Simulation summary

formula & space group & system & theory & remark & result & experiment \\
\hline
scandium nickel boride Sc3Ni7B2 & C2/m & point defect V_{Sc}^× (16-fold site), 36-atom supercell & DFT (LDA) & - & density of states within about 0.4 eV of the Fermi energy 0.550 states/eV per atom & - \\
calcium zinc gallium germanide Ca2Zn3GaGe4 & C222 & point defect Hg_{Zn} (4-fold site), substituted fraction x = 1/9 & DFT (r2SCAN) & - & unit-cell parameter a 6.218 Å; b-axis length 6.164 Å; c-axis length 10.41 Å; average nearest-neighbor distance at the 4-coordinate dopant site 2.748 Å; change in cell volume per atom 1.731 % & - \\
Zn2HgSe2Te & P3m1 & point defect V_{Te}^×, 24-atom supercell & hybrid DFT (HSE06) & - & theoretical largest energy gap near the Fermi level 1.628 eV; theoretical electronic gap between occupied and empty levels 1.628 eV & - \\
lanthanum palladium phosphide La2Pd6P & R-3m & (0001) surface plane, film 22.6 angstroms in thickness & DFT-PBEsol & - & electron work function 4.31 eV & - \\
orthorhombic perovskite VLaO3(100) surface & - & film 11.0 angstroms in thickness & hybrid DFT (HSE06) & not the ground state; doubtful & electron affinity (EA) 2.20 eV & - \\
YNbO4 & P2/c & - & MACE-MPA-0 (machine-learned potential) & without LO-TO splitting & ω_max(Γ) 756 cm⁻¹ & YNbO4 (M fergusonite (monoclinic), C2/c): highest zone-centre phonon = 832 cm⁻¹ (Raman-active modes only, Raman spectroscopy) \\
thortveitite-type In2Ge2O7 & C2/m & Ni substituting for In, 1 in 6 & DFT-PBEsol & - & net μ_spin per cell 1 μB; maximum local spin moment 0.759 μB & - \\
scheelite-type VLuO4 & I41/a & point defect Cu_{V}, substituted fraction x = 1/4 & WC & - & net μ_spin per cell 2.001 μB; maximum local spin moment 0.477 μB & - \\
Mg-Nb-Rh-In compound Mg2NbRh4In & P4/mmm & point defect V_{Rh}^×, 32-atom supercell & DFT (r2SCAN) & - & density of states within about 0.4 eV of the Fermi energy 0.364 states/eV per atom & - \\
Al2BP3(100) surface & Imm2 & film 3.6 angstroms in thickness & DFT-PBEsol & - & surface energy γ 0.79 J m⁻² & - \\
AgAsS(001) surface & Pnma & film 5.9 angstroms in thickness & hybrid DFT (HSE06) & - & theoretical energy gap 0.00 eV & - \\
B5N4As & Imm2 & point defect Cd_{B} (next to 4 N), substituted fraction x = 1/25 & DFT (LDA) & - & density of states within about 0.4 eV of the Fermi energy 0.035 states/eV per atom & - \\
Ti-Ta-W-Al compound TiTaWAl & P4mm & (110) surface plane, film 6.9 angstroms in thickness & hybrid DFT (HSE06) & - & electron work function 4.78 eV & - \\
MoNiP & Pnma & - & DFT-PBEsol & - & B0 262 GPa & - \\
MnGaSn & - & (001) film, about 12 Å thick, with In for the outermost Sn & HISS & doubtful & electron work function 4.50 eV & - \\
tungsten carbide W2C & - & thin film exposing the (11-20) face, ~10 Å thick & DFT-PBEsol & - & electron work function 3.91 eV & - \\
ordered Sc0.5Al0.5N & R3m & - & DFT (r2SCAN) & - & unit-cell parameter a 3.252 Å; c-axis length 32.47 Å & - \\
Co-Ni-Cu compound CoNi2Cu5 & Pm & - & BEEF-vdW & - & density of states within about 0.4 eV of the Fermi energy 0.804 states/eV per atom; spin polarisation near the Fermi level -47.84 %; maximum local spin moment 1.661 μB & - \\
beryllium cadmium sulfide BeCd3S4 & I-42m & - & PET-OMAD-S (machine-learned potential) & - & E_f -0.73 eV/atom & - \\
Ti3GeO8 & Cmmm & - & hybrid DFT (HSE06) & - & theoretical largest energy gap near the Fermi level 3.138 eV; theoretical electronic gap between occupied and empty levels 3.138 eV & - \\
cesium rubidium platinum carbide CsRbPtC2 & P3m1 & point defect Cs_{Rb}^×, 30-atom simulation cell, with respect to the elemental phases & OFR2 & doubtful: it includes the strain energy of another functional's geometry & energy of formation -0.13 eV & - \\
NiSeS & R-3m & two-dimensional (2D) nanosheet, number of layers: 1 & OFR2 & doubtful: it includes the strain energy of another functional's geometry & E_f -0.32 eV/atom & - \\
Y-Zn-In compound Y2ZnIn & Fm-3m & (110) surface plane, film 5.1 angstroms in thickness & DFT (r2SCAN) & - & ⟨dNN⟩ 3.049 Å; slab thickness between the outermost nuclei 2.798 Å; minimum interatomic distance 3.000 Å & - \\
PbK2SSe(010) surface & P21/m & film 4.3 angstroms in thickness & DFT (r2SCAN) & - & electron affinity (EA) 1.49 eV & - \\